DFT results

LC-ωPBE-D3(BJ)/SMD//B3LYP-D4 with no outer waters run on the aqueous conversion of [MoO2(C2H2O4)(C2O4)(OH)]⁻ (distorted octahedral, singlet, ligand bound by 3 carboxyl O, protonated at carboxyl O ×2) to [MoO2(C2HO4)(C2O4)(H2O)]⁻ (octahedral, singlet, ligand bound by 3 carboxyl O, protonated at carboxyl O), balanced by liquid water; ligand, in any protonation state: oxalate (remark: not checked against measurements) finished: standard Gibbs energy change at 25 °C = 6.3 kJ/mol